DFT (r2SCAN) run on InGaZnO4 with an amorphous structure, 24 Zn atoms, non-defective cell, melt-quench realization 2 (remark: not checked against measurements; a learned potential made the glass) finished: mean initial-state 1s binding energy of the 21 Zn atoms bound to 4 O minus that of all Zn atoms = 0.06 eV
HSE06-D3//r2SCAN+rVV10 run on AsCl3/hydroxylated α-Al2O3(0001), bridging OH density 15.3 nm⁻², undissociated, 0.73 molecules/nm² (remark: not checked against measurements) finished: electronic adsorption energy ΔE_ads, exothermic negative = -0.95 eV
binary-encounter-Bethe (BEB) theory on Hartree-Fock orbitals with an ωB97M-V threshold run on gaseous SnMe(vinyl), name: methyl(vinyl)tin (remark: not checked against measurements) finished: ⟨σ_ion v⟩ for Maxwellian electrons at kT_e = 2 eV = 8.6e-16 m³/s, ⟨σ_ion v⟩ for Maxwellian electrons at kT_e = 3 eV = 5e-15 m³/s, ⟨σ_ion v⟩ for Maxwellian electrons at kT_e = 5 eV = 2.5e-14 m³/s, ⟨σ_ion v⟩ for Maxwellian electrons at kT_e = 10 eV = 1.1e-13 m³/s
r2SCAN+rVV10//rev-vdW-DF2 run on NH3 surface species on an Al3Ta(110) slab with aluminum termination (remark: the same calculation in rev-vdW-DF2 missed its lab check) finished: adsorbate binding energy (negative = attractive) = -0.96 eV
r2SCAN+rVV10 run on borophosphosilicate glass with three B and two P to 14 Si (modelled as Si28B6P4O75), reaction Si-O + NH3 → Si-NH2 + H-O of one molecule with one Si-O bond, at one 1.64 Å bond picked as typical, with the attacked Si bonded to 4 O, and the leaving O to 2 Si at an angle of 128° to the bond (remark: this method missed its lab check on reaction energies; the glass is a bond-switching model) finished: energy of reaction from the separated gas molecule and glass, negative when energetically favored = 0.71 eV
r2SCAN+rVV10 run on WOCl4 adsorbed on the clean, buckled-dimer Ge(100)-p(2×2) surface, coverage 0.78 per nm², reacted: split into WOCl3 (on Ge) and Cl (on Ge), 1 W-Cl bond opened (remark: this method missed its lab check; other products may be lower) finished: reaction energy for chemisorption from the gas, with reaction at the surface (negative = exothermic) = -2.42 eV
r2SCAN+SOC + Boltzmann transport with a constant mean free path run on C11b MoGe2, r2SCAN-relaxed structure (remark: the same calculation in r2SCAN missed its lab check; the mean Hall coefficient's sign depends on the scattering that is assumed) finished: initial slope dρ_H/dB of the ordinary Hall resistivity for B ∥ a at 295 K (negative if electron-like) = -24.0 ×10⁻¹⁰ m³/C, low-field ordinary Hall coefficient RH at 295 K for B ∥ c = 41.5 ×10⁻¹⁰ m³/C, direction-averaged initial slope dρ_H/dB of the ordinary Hall resistivity at 295 K (negative if electron-like) = -2.20 ×10⁻¹⁰ m³/C
scalar-relativistic PBE0 run on pair of neutral C and Pb atoms in vacuum, lowest state found, referenced to the free atoms (remark: not checked against measurements; lacks spin-orbit coupling, which matters here) finished: interaction energy at a separation of 0.8 Å = 158.3 eV, interaction energy at a separation of 0.9 Å = 97.19 eV, interaction energy at a separation of 1 Å = 60.40 eV, interaction energy at a separation of 1.1 Å = 37.42 eV, interaction energy at a separation of 1.2 Å = 22.73 eV, interaction energy at a separation of 1.3 Å = 13.24 eV
r2SCAN-D4//ωB97X-D3(BJ) run on the gas-phase dissociative ionization e⁻ + BCl(NEtMe) → B(NEtMe)⁺ + Cl + 2 e⁻ (remark: not checked against measurements) finished: thermodynamic threshold energy at 0 K = 11.77 eV
PBE0-D3(BJ)//ωB97X-D3(BJ) run on gas-phase dissociation Mo(PhEt)(CO) → Mo(CO) + PhEt, PhEt: ethylbenzene (remark: not checked against measurements) finished: bond cleavage energy at 0 K = 2.64 eV
r2SCAN on r2SCAN+rVV10 geometries run on Si(100)-(2×1) with two F atoms per dimer, one at each end, intact adsorbed MoO2Cl2, θ = 0.85 nm⁻² (remark: a bond of the surface opens) finished: vacuum level (VL) shift due to the adsorbate, referenced to the adsorbate-free surface = -0.19 eV
DFT-PBEsol run on Pd2As (Cmc21), r2SCAN structure, axes a < c < b finished: average carrier speed at the Fermi level = 4.23 ×10⁵ m/s